Simulation summary

* As dangling bond backed by one As atom, one Ga atom and one In atom near the Al₂O₃ interface with the As-terminated (001) face of In₀.₅Ga₀.₅As, 1.4 Å into the In0.5Ga0.5As from interface 2, the lower As-terminated (001) face of In0.5Ga0.5As against Al2O3, total charge 0, reaction: among the atoms of As• + H2O, a step that breaks O-H and forms As-H: r2SCAN+rVV10 (remark: one path at one site in one model; a more direct path may be much lower; the reactants have a lower arrangement; not checked against measurements) barrier for the forward reaction 0.21 eV
* Au₅Sr in P6/mmm, r2SCAN structure: LAK v_F (Fermi-surface average) 10.4 ×10⁵ m/s